DFT results

Q: What does PBEsol give for a Cl_{S} center (site 1 of 2) in Ag3CsS2 [C2/m] (25% Cl-doped)?
A: The lattice parameter a is 15.49 angstrom, the b lattice parameter is 4.171 angstrom, the cell parameter along the c axis is 9.370 angstrom, the mean distance between the dopant and its 4 nearest neighbours is 2.907 angstrom and the relative variation of the volume per atom is 2.018 %.